| Crystal | Symmetry | Functional | Remark | Mixing energy relative to CaP$_{2}$N$_{4}$ and CaAs$_{2}$N$_{4}$ in the Cc structure [meV per atom] |
|---|---|---|---|---|
| Ca2As3PN8 | P1 | HSE06 | doubtful: it includes the strain energy of another functional's geometry | 11.12 |
| CaAsPN4 | Cc | r²SCAN+D4 | doubtful: it includes the strain energy of another functional's geometry | 11.54 |